Simulation summary

Ag (elemental silver) (Fm-3m, cubic), free-standing 0.44 nm thick (110) film, number of atomic layers N = 3 by r2SCAN (remark: not checked against measurements) => E − E<sub>bulk</sub> per atom at 0 K 0.537 eV atom⁻¹, energy relative to bulk, normalised to the nominal surface area (T = 0 K) 1.08 J/m2
Co (Fm-3m), free-standing 0.52 nm thick (100) film, 3 atomic layers by r²SCAN on rescaled PBEsol geometries (remark: not checked against measurements) => E − E<sub>bulk</sub> per atom at 0 K 0.631 eV atom⁻¹, energy relative to bulk, normalised to the nominal surface area (T = 0 K) 2.46 J/m2
ZrN (Fm-3m), free-standing 0.49 nm thick (110) film, 3 atomic layers by PBEsol on rescaled r²SCAN geometries (remark: not checked against measurements) => E − E<sub>bulk</sub> per atom at 0 K 0.918 eV atom⁻¹, energy relative to bulk, normalised to the nominal surface area (T = 0 K) 3.01 J/m2
Au (Fm-3m), free-standing 0.95 nm thick (111) film, 4 atomic layers by r2SCAN (remark: not checked against measurements) => E − E<sub>bulk</sub> per atom at 0 K 0.202 eV atom⁻¹, energy relative to bulk, normalised to the nominal surface area (T = 0 K) 0.88 J/m2
RhAl (rhodium aluminide) (Pm-3m, cubic), free-standing 0.57 nm diameter [110] nanowire, 8 atoms/cell, cell formula Al<sub>4</sub>Rh<sub>4</sub> by PBEsol on rescaled r²SCAN geometries (remark: not checked against measurements) => E − E<sub>bulk</sub> per atom at 0 K 1.639 eV atom⁻¹, energy relative to bulk, normalised to the nominal surface area (T = 0 K) 2.82 J/m2
RuAl (ruthenium monoaluminide) (Pm-3m, cubic), free-standing 0.75 nm thick (100) film, 5-atomic-layer slab with two Al-terminated surfaces by PBEsol on rescaled r²SCAN geometries (remark: not checked against measurements) => energy ΔE above the bulk crystal at T = 0 K with Al metal as the reservoir for atoms in excess of stoichiometry 0.177 eV atom⁻¹, nominal-area surface energy γ (0 K, excess atoms at the chemical potential of bulk Al metal) 0.80 J/m2
CoAl (Pm-3m), free-standing 1.84 nm thick (100) film, 13 atomic layers, both faces Al-terminated by PBEsol (remark: not checked against measurements) => energy ΔE above the bulk crystal at T = 0 K with Al metal as the reservoir for atoms in excess of stoichiometry 0.116 eV atom⁻¹, nominal-area surface energy γ (0 K, excess atoms at the chemical potential of bulk Al metal) 1.51 J/m2
TaN (tantalum mononitride) (P-6m2, hexagonal), free-standing 0.72 nm thick (0001) film, 5-atomic-layer slab with two Ta-terminated surfaces by RPBE on rescaled r²SCAN geometries (remark: not checked against measurements) => energy ΔE above the bulk crystal at T = 0 K with Ta metal as the reservoir for atoms in excess of stoichiometry 0.561 eV atom⁻¹, nominal-area surface energy γ (0 K, excess atoms at the chemical potential of bulk Ta metal) 2.96 J/m2
CoSi2 (Fm-3m), free-standing 1.53 nm thick (111) film, 15 atomic layers, both faces Si-terminated and cut 0.77 Å above the next Co layer by RPBE on rescaled r²SCAN geometries (remark: not checked against measurements) => E − E<sub>bulk</sub> per atom at 0 K 0.137 eV atom⁻¹, energy relative to bulk, normalised to the nominal surface area (T = 0 K) 1.32 J/m2
Cu (copper) (Fm-3m, cubic), free-standing 0.61 nm diameter [100] nanowire, periodic cell containing 9 atoms by PBEsol on rescaled r²SCAN geometries (remark: not checked against measurements) => E − E<sub>bulk</sub> per atom at 0 K 0.977 eV atom⁻¹, energy relative to bulk, normalised to the nominal surface area (T = 0 K) 2.09 J/m2
TaP (tantalum monophosphide) (I4<sub>1</sub>md, tetragonal), free-standing 1.09 nm thick (112) film, 10 atomic planes, top and bottom surfaces differ, upper one terminated by Ta by PBEsol on rescaled r²SCAN geometries (remark: not checked against measurements) => E − E<sub>bulk</sub> per atom at 0 K 0.454 eV atom⁻¹, energy relative to bulk, normalised to the nominal surface area (T = 0 K) 2.54 J/m2
CoSi (P213), free-standing 1.21 nm diameter [100] nanowire, 48 atoms per repeat, as Co24Si24 by PBEsol on rescaled r²SCAN geometries (remark: not checked against measurements) => E − E<sub>bulk</sub> per atom at 0 K 0.554 eV atom⁻¹, energy relative to bulk, normalised to the nominal surface area (T = 0 K) 2.55 J/m2